We ran r²SCAN on amorphous Sb24Te46Se30 and found that its ε(0) is 29.287.